Computed values

Crystal & Space group & Theory & E$_{form}$ [eV atom⁻¹] \\
\hline
Ca3ThGe4 & Pmm2 & r²SCAN & -0.73 \\
HgCdAsBr & P2/m, no. 10 & r2SCAN+rVV10 & -0.42 \\
Pb$_{2}$NiTeO$_{6}$ & C2/m, no. 12 & HSE & -1.11 \\
FeCo$_{6}$Ni$_{3}$ & P4/mmm, no. 123 & r²SCAN & 0.00 \\
ErReO$_{5}$ & C222$_{1}$, no. 20 & PBE0 & -2.36 \\
Si$_{3}$As$_{4}$O$_{12}$ & P1, no. 1 & r2SCAN+rVV10 & -2.09 \\
Ca2Al3Zr14N19 & R3m & r²SCAN & -1.84 \\
AgAlP$_{2}$S$_{6}$ & Pbca, no. 61 & HSE06+D3 & -0.49 \\